First-principles data

Task: estimate the SevenNet-l3i5 (machine-learned potential) result for Co$_{4}$PtNi$_{4}$ (I4/mmm, No. 139) (under uniaxial strain of +1.2% in the [100] direction).
Answer: volume 11.5 Å³/atom

Task: estimate the DD-RSH-CAM result for ordered Zr$_{0.25}$Ti$_{0.75}$O$_{2}$ (Pm, No. 6) (+2.4% strain along [010], no Poisson relaxation).
Answer: theoretical smallest direct gap 5.171 eV

Task: estimate the MACE-MPA-0 (machine-learned potential) result for Y$_{4}$Co$_{3}$Zn (Pmm2, No. 25) (-0.5% (010) biaxial strain).
Answer: volume 21.0 Å³/atom

Task: estimate the sX-LDA result for AgAl3Bi2Se2 (P-4m2) (remark: doubtful: the gap is so narrow that the bands may be crossed or inverted).
Answer: theoretical band gap 0.03 eV

Task: estimate the BEEF-vdW result for BaAg2GeSSe3 (P1) (remark: doubtful: it includes the strain energy of another functional's geometry).
Answer: formation energy -0.76 eV/atom

Task: estimate the PBEsol result for Pd$_{5}$Ni$_{2}$Sb (I4/mmm, No. 139).
Answer: lowest optical phonon at the zone centre (negative if imaginary) 101.9 cm⁻¹

Q: What does PBEsol give for TaGeW$_{2}$Si$_{2}$ (Amm2, No. 38) (at 20 gigapascals)?
A: The volume is 13.7 Å³/atom.

Q: What does HSEsol give for CrRu2Rh6 (C2/m)?
A: The density of states within about 0.2 eV of the Fermi level is 0.732 states/eV per atom.